First-principles data

[optB86b-vdW] Zr5CrN6 (C2/m) (remark: not the ground state): net magnetic moment μ = 0.22 μ_B/atom
[LDA] CsVSe2 (C2/c), spins alternating (010) planes: net magnetic moment μ = 0.00 μ_B/atom
[GGA-PBEsol] Co3 Ir1 Ni2 Ru2 (Pmmm): net magnetic moment μ = 0.69 μ_B/atom
[r2SCAN-L] F6 Mg1 Mn1 Rb2 (Fm-3m), alternating spin-up and spin-down (111) planes: net magnetic moment μ = 0.00 μ_B/atom
[r2SCAN+rVV10] C4H8CuN2O4 (P2_1/c), pressurized to 2 GPa: net magnetic moment μ = 0.05 μ_B/atom
[r²SCAN] O4 Te3 U4 (I4/mmm), +4.5% axial strain in the [001] direction: net magnetic moment μ = 0.91 μ_B/atom
[MS2] Cu1 O6 Pb2 W1 (C2/m): net magnetic moment μ = 0.10 μ_B/atom
[GGA-PBEsol] PbMnWO6 (P312), spins up-down-up-down: net magnetic moment μ = 0.00 μ_B/atom